When a (100) slab of Sc6RuCo (I4/mmm) (d_slab = 4.4 Å) is calculated with HSE, the electronic density of states near the Fermi level (within about 0.2 eV) is 0.523 states/eV per atom, the spin polarisation of the electronic states near the Fermi level is 0.22 % and the largest single-site spin moment (m_max) is 1.631 Bohr magnetons.
We ran r2SCAN+SOC on a (110) slab of MgPt2Al (P4/mmm) (d_slab = 4.1 Å) and found that its electronic density of states near the Fermi level (within about 0.2 eV) is 0.442 states/eV per atom.